transport of a substitutional Ru atom with an accompanying vacancy on the Ni sublattice along the Σ3 (111)[1-10] symmetric tilt grain boundary of CsCl-prototype NiAl / RPBE (remark: not checked against measurements; a lower path may exist) / ΔE_m ([1-10]) 2.73 eV / ΔE_m ([11-2]) 2.73 eV / lowest activation energy for migration along the boundary minus that in the bulk -0.41 eV / migration barrier in the easiest direction minus the bulk's, plus the segregation energy -0.67 eV
hafnium(III) nitride (Fm-3m), interstitial Ge diffusion / r²SCAN (remark: not checked against measurements) / migration barrier in all three dimensions 3.39 eV / dissolution energy of Ge at the rate-limiting saddle point (reference: bulk germanium) 11.97 eV
zirconium disilicide (Cmcm), interstitial Cu diffusion, axes c < a < b / PBEsol on r²SCAN geometries (remark: not checked against measurements) / in-plane migration barrier, (010) plane 2.28 eV / E_m (3D), upper bound 4.25 eV / dissolution energy of Cu at the rate-limiting saddle point (reference: bulk copper) 2.91 eV
Al3Ni2 (P-3m1), Sc diffusion by exchange with a vacancy, on Al's site, paired with a vacancy of Al / r²SCAN (remark: not checked against measurements; an upper bound; activation energies built on it missed their lab check) / in-plane migration barrier, (001) plane 1.46 eV / E_m (3D), upper bound 1.80 eV / peak energy of the highest impurity–vacancy exchange step, measured from the most strongly bound impurity–vacancy pair 0.21 eV
diffusion of the pair of substitutional Ni and a vacancy on Cu sites along the (112)[1-10] symmetric tilt grain boundary in θ-CuAl2 / RPBE (remark: not checked against measurements; a path might leave an antisite behind; a lower path may exist) / ΔE_m ([1-10]) 2.15 eV / ΔE_m ([11-1]) 2.15 eV / lowest activation energy for migration along the boundary minus that in the bulk 0.88 eV / migration barrier in the easiest direction minus the bulk's, plus the segregation energy -0.02 eV
IrSi (Pnma), Rh migration by the vacancy mechanism, starting from Rh on Si's site and a vacancy of Si, whose lowest pair has Rh moved to Ir's site, axes b < a < c / RPBE on r²SCAN geometries (remark: not checked against measurements; an upper bound; activation energies built on it missed their lab check) / migration barrier E_m (∥ [010]) 0.77 eV / E_m (3D), upper bound 1.86 eV / peak energy of the highest impurity–vacancy exchange step, measured from the most strongly bound impurity–vacancy pair 0.23 eV
osmium (P63/mmc), Ti diffusion by exchange with a vacancy, on Os's site, paired with a vacancy of Os / RPBE on r²SCAN geometries (remark: not checked against measurements) / in-plane migration barrier, (001) plane 2.96 eV / E_m (3D), upper bound 3.06 eV / peak energy of the highest impurity–vacancy exchange step, measured from the most strongly bound impurity–vacancy pair 1.42 eV / E_b(solute–vacancy), with E_b > 0 for attraction 0.08 eV
trimolybdenum silicide (Pm-3n), interstitial Cr diffusion / PBEsol on r²SCAN geometries (remark: not checked against measurements) / migration barrier in all three dimensions 0.81 eV / dissolution energy of Cr at the rate-limiting saddle point (reference: bulk chromium) 6.64 eV
diffusion of the O self-interstitial along the (101) twin boundary in monoclinic HfO2, charge -2 / DD-PBE0 (remark: the same calculation in r2SCAN missed its lab check; no finite-size charge correction) / ΔE_m ([010]) 0.74 eV / ΔE_m ([-101]) 0.58 eV / lowest activation energy for migration along the boundary minus that in the bulk 0.34 eV
wolfram (Im-3m), Y diffusion by exchange with a vacancy, on W's site, paired with a vacancy of W / optB86b-vdW on r²SCAN geometries (remark: not checked against measurements) / migration barrier in all three dimensions 1.93 eV / peak energy of the highest impurity–vacancy exchange step, measured from the most strongly bound impurity–vacancy pair 0.47 eV / E_b(solute–vacancy), with E_b > 0 for attraction 0.51 eV
WSi2 (I4/mmm), Bi migration by the vacancy mechanism, on Si's site, paired with a vacancy of Si / r²SCAN (remark: not checked against measurements; activation energies built on it missed their lab check) / in-plane migration barrier, (001) plane 1.19 eV / E_m (3D), upper bound 2.19 eV / peak energy of the highest impurity–vacancy exchange step, measured from the most strongly bound impurity–vacancy pair 0.59 eV
diffusion of the pair of substitutional Zn and a vacancy on Al sites along the Σ5 (310)[001] symmetric tilt grain boundary in CsCl-type IrAl / RPBE (remark: not checked against measurements) / ΔE_m ([001]) 0.93 eV / ΔE_m ([1-30]) 3.72 eV / lowest activation energy for migration along the boundary minus that in the bulk -1.35 eV / migration barrier in the easiest direction minus the bulk's, plus the segregation energy -1.03 eV
rhodium aluminide (Pm-3m), Ir diffusion by exchange with a vacancy, starting from Ir on Al's site and a vacancy of Al, whose lowest pair has Ir moved to Rh's site / PBEsol on r²SCAN geometries (remark: not checked against measurements; an upper bound; activation energies built on it missed their lab check) / migration barrier in all three dimensions 2.26 eV / peak energy of the highest impurity–vacancy exchange step, measured from the most strongly bound impurity–vacancy pair 1.84 eV
titanium diboride (P6/mmm), interstitial In diffusion / optB86b-vdW on r²SCAN geometries (remark: not checked against measurements) / in-plane migration barrier, (001) plane 3.43 eV / E_m (3D), upper bound 3.74 eV / true interstitial energy above the ground-state configuration on a host lattice site 3.14 eV / direct interstitial hopping barrier (no intermediate substitutional configuration) 0.28 eV
zinc-blende ZnS (F-43m), Ti migration by the vacancy mechanism, path: the lowest for long-range travel, on Zn's site, paired with a vacancy of Zn, charge 0 / PBEsol (remark: not checked against measurements) / diffusion energy barrier 1.23 eV
Ta2N (P-31m), Ir migration by the vacancy mechanism, on Ta's site, paired with a vacancy of Ta / RPBE on r²SCAN geometries (remark: not checked against measurements; activation energies built on it missed their lab check) / in-plane migration barrier, (001) plane 2.96 eV / E_m (3D), upper bound 3.02 eV / peak energy of the highest impurity–vacancy exchange step, measured from the most strongly bound impurity–vacancy pair 1.75 eV
theta-aluminum(III) oxide, C–vacancy pair moving on the O sublattice, path: the lowest for long-range travel along one line, charge -2 / DD-r²SCAN (remark: not checked against measurements) / diffusion energy barrier 4.07 eV
molybdenum monophosphide (P-6m2), interstitial Re diffusion / RPBE on r²SCAN geometries (remark: not checked against measurements) / in-plane migration barrier, (001) plane 0.67 eV / migration barrier in all three dimensions 1.09 eV / dissolution energy of Re at the rate-limiting saddle point (reference: bulk rhenium) 7.82 eV
molybdenum mononitride (Pnma), Cd diffusion by exchange with a vacancy, on Mo's site, paired with a vacancy of Mo, axes b < c < a / RPBE on r²SCAN geometries (remark: not checked against measurements; the perfect host can distort, which makes this less sure; a structure wasn't relaxed in its final electronic state; activation energies built on it missed their lab check) / migration barrier E_m (∥ [010]) 3.09 eV / upper estimate of the hopping barrier for two-dimensional migration within the (100) plane 3.19 eV / E_m (3D), upper bound 3.52 eV / peak energy of the highest impurity–vacancy exchange step, measured from the most strongly bound impurity–vacancy pair 0.30 eV
AlTa2C (P63/mmc), interstitial Ge diffusion / r²SCAN (remark: not checked against measurements) / in-plane migration barrier, (001) plane 0.24 eV / E_m (3D), upper bound 7.47 eV / dissolution energy of Ge at the rate-limiting saddle point (reference: bulk germanium) 2.77 eV
columbium carbide (Fm-3m), Cd diffusion by exchange with a vacancy, on Nb's site, paired with a vacancy of Nb / r²SCAN (remark: not checked against measurements; an upper bound; activation energies built on it missed their lab check) / migration barrier in all three dimensions 3.62 eV / peak energy of the highest impurity–vacancy exchange step, measured from the most strongly bound impurity–vacancy pair 1.14 eV
titanium carbosilicide (P63/mmc), interstitial Ga diffusion / RPBE on r²SCAN geometries (remark: not checked against measurements) / in-plane migration barrier, (001) plane 0.30 eV / E_m (3D), upper bound 8.49 eV / dissolution energy of Ga at the rate-limiting saddle point (reference: bulk gallium) 1.44 eV
divanadium nitride (P-31m), Ca diffusion by exchange with a vacancy, on V's site, paired with a vacancy of V / r²SCAN (remark: not checked against measurements; activation energies built on it missed their lab check) / migration barrier in all three dimensions 3.46 eV / peak energy of the highest impurity–vacancy exchange step, measured from the most strongly bound impurity–vacancy pair 3.30 eV
Zr (P63/mmc), Be migration by the vacancy mechanism, on Zr's site, paired with a vacancy of Zr / r²SCAN (remark: not checked against measurements) / in-plane migration barrier, (001) plane 1.00 eV / E_m (3D), upper bound 1.07 eV / peak energy of the highest impurity–vacancy exchange step, measured from the most strongly bound impurity–vacancy pair 1.00 eV / E_b(solute–vacancy), with E_b > 0 for attraction 0.01 eV
Ta4N5 (I4/m), Nb migration by the interstitial mechanism / r²SCAN (remark: not checked against measurements) / migration barrier E_m (∥ [001]) 5.06 eV / E_m (3D), upper bound 5.15 eV / dissolution energy of Nb at the rate-limiting saddle point (reference: bulk niobium) 5.63 eV
zirconium(IV) carbide (Fm-3m), Sb diffusion by exchange with a vacancy, on Zr's site, paired with a vacancy of Zr / PBEsol on r²SCAN geometries (remark: not checked against measurements; a lower path may be missing; activation energies built on it missed their lab check) / migration barrier in all three dimensions 5.91 eV / peak energy of the highest impurity–vacancy exchange step, measured from the most strongly bound impurity–vacancy pair 3.72 eV
TiSi (Pnma), Sc migration by the vacancy mechanism, on Ti's site, paired with a vacancy of Ti, axes b < c < a / PBEsol on r²SCAN geometries (remark: not checked against measurements; activation energies built on it missed their lab check) / migration barrier E_m (∥ [010]) 3.22 eV / E_m (3D), upper bound 3.69 eV / peak energy of the highest impurity–vacancy exchange step, measured from the most strongly bound impurity–vacancy pair 3.15 eV
RuSi (Pm-3m), Ni migration by the vacancy mechanism, on Ru's site, paired with a vacancy of Ru / PBEsol on r²SCAN geometries (remark: not checked against measurements; an upper bound; activation energies built on it missed their lab check) / migration barrier in all three dimensions 3.64 eV / peak energy of the highest impurity–vacancy exchange step, measured from the most strongly bound impurity–vacancy pair 2.22 eV
AlSc (Pm-3m), Ir diffusion by exchange with a vacancy, on Sc's site, paired with a vacancy of Sc / r²SCAN (remark: not checked against measurements; activation energies built on it missed their lab check) / migration barrier in all three dimensions 1.39 eV / peak energy of the highest impurity–vacancy exchange step, measured from the most strongly bound impurity–vacancy pair 1.39 eV
ruthenium monoaluminide (Pm-3m), Re diffusion by exchange with a vacancy, on Al's site, paired with a vacancy of Al / PBEsol on r²SCAN geometries (remark: not checked against measurements; activation energies built on it missed their lab check) / migration barrier in all three dimensions 4.75 eV / peak energy of the highest impurity–vacancy exchange step, measured from the most strongly bound impurity–vacancy pair 4.75 eV
Ta vacancy diffusing along the (11-22) twin boundary of WC-prototype TaN / r²SCAN (remark: not checked against measurements; the defect probably lies lower away from the boundary) / ΔE_m ([1-100]) 1.92 eV / ΔE_m ([11-2-3]) 1.73 eV / lowest activation energy for migration along the boundary minus that in the bulk -0.33 eV / migration barrier in the easiest direction minus the bulk's, plus the segregation energy -1.70 eV
diffusion of the interstitial F along the Σ5 (310)[001] symmetric tilt grain boundary in fluorite CoSi2 / r²SCAN (remark: not checked against measurements; some host atoms leave their sites in the lowest form) / ΔE_m ([001]) 1.83 eV / ΔE_m ([1-30]) 1.83 eV / lowest activation energy for migration along the boundary minus that in the bulk 0.26 eV / migration barrier in the easiest direction minus the bulk's, plus the segregation energy -1.22 eV